[PBEsol ΔSCF on r2SCAN+rVV10 geometries] α-cristobalite SiO2(101) with 4.9 single silanols per nm², surface Si atom (bonded to 3 O, and to C of the adsorbate; 1.6 Å below the adsorbate-free surface's top heavy atom) beside reacted C2H2 (turned into C2H3O (with OH from the slab, on Si)), coverage 0.61 per nm² (remark: its lab check passed, but had no case like this; other products may be lower): Si 2p3/2 binding energy (referenced to the vacuum level of the adsorbate-free surface, calibrated to one measured line) = 107.83 eV, EB(Si 2p3/2) − EB(substrate Si 2p3/2) = -0.58 eV
[PBEsol ΔSCF on r2SCAN+rVV10 geometries] bare (110)-oriented molybdenum surface, Si atom (in SiH; bonded to H, and to 4 Mo of the surface) of reacted SiHCl3 (split into SiH (on Mo) and 3 × Cl (on Mo)), surface coverage 0.89 nm⁻² (remark: its lab check passed, but had no case like this; other products may be lower): EB(Si 2p3/2) (EF = 0, calibrated to one experimental line) = 98.91 eV
[r2SCAN ΔSCF on r2SCAN+rVV10 geometries] bare Si(100), with buckled dimers (p(2×2)): Si 2p3/2 binding energy (interior line, about 4 Å deep, referenced to the vacuum level, calibrated to one measured line) = 104.24 eV
[RPBE ΔSCF on r2SCAN+rVV10 geometries] adsorbate-free CoSi2(111) cut to expose an intact Si-Co-Si sandwich layer, surface Si atom (bonded to H, 3 Co and 2 Si; level with the adsorbate-free surface's top heavy atom) beside reacted SiH4 (split into SiH3 (on Co) and H (on Co and Si)), surface coverage 0.91 nm⁻² (remark: its lab check passed, but had no case like this; other products may be lower): EB(Si 2p3/2) (EF = 0, calibrated to one experimental line) = 99.18 eV, EB(Si 2p3/2) − EB(substrate Si 2p3/2) = -0.32 eV
[HSE06 ΔSCF on r2SCAN+rVV10 geometries] pristine (0001) facet of β-phase Si3N4, surface Si atom (bonded to 3 N, and to P of the adsorbate; 0.3 Å below the adsorbate-free surface's top heavy atom) beside intact adsorbed PH3, surface coverage 0.67 nm⁻² (remark: its lab check passed, but had no case like this; the surface is metastable, as it has a lower form; at best metastable, as a reacted form is lower): Si 2p3/2 binding energy (referenced to the vacuum level of the adsorbate-free surface, calibrated to one measured line) = 106.80 eV, EB(Si 2p3/2) − EB(substrate Si 2p3/2) = -0.01 eV
[r2SCAN ΔSCF on r2SCAN+rVV10 geometries] TiSi2(001) (Strukturbericht C54, clean surface), Si atom (in C8H21N2Si; bonded to H and 2 N, and to Si of the surface) of reacted SiH2(NHtBu)2 (split into C8H21N2Si (on Si and Ti) and H (on Si)), surface coverage 0.64 nm⁻² (remark: its lab check passed, but had no case like this; the thin slab distorts; the surface is metastable, as it has a lower form; other products may be lower): EB(Si 2p3/2) (EF = 0, calibrated to one experimental line) = 101.20 eV, EB(Si 2p3/2) − EB(substrate Si 2p3/2) = 2.22 eV, initial-state contribution to the Si 2p3/2 core-level shift relative to the substrate peak = 1.44 eV, final-state term of ΔEB(Si 2p3/2) relative to the substrate peak = 0.78 eV
[r2SCAN ΔSCF on r2SCAN+rVV10 geometries] clean NiSi(010) (Pnma setting, b the shortest axis), surface Si atom (bonded to 4 Ni and Si, and to N of the adsorbate; level with the adsorbate-free surface's top heavy atom) beside intact adsorbed N2O, surface coverage 0.89 nm⁻² (remark: its lab check passed, but had no case like this; the thin slab distorts; the surface is metastable, as it has a lower form; at best metastable, as a reacted form is lower; a bond of the surface opens): EB(Si 2p3/2) (EF = 0, calibrated to one experimental line) = 99.56 eV, EB(Si 2p3/2) − EB(substrate Si 2p3/2) = -0.01 eV, initial-state contribution to the Si 2p3/2 core-level shift relative to the substrate peak = -0.04 eV, final-state term of ΔEB(Si 2p3/2) relative to the substrate peak = 0.03 eV
[PBEsol ΔSCF on r2SCAN+rVV10 geometries] bare (111)-oriented copper surface, Si atom (in C3H9Si; bonded to 3 C, and to 2 Cu of the surface) of the adsorbed product of the step SiMe3(NMe2) → SiMe3* + NMe2*, surface coverage 1.14 nm⁻² (remark: its lab check passed, but had no case like this; the product may have lower forms): EB(Si 2p3/2) (EF = 0, calibrated to one experimental line) = 99.62 eV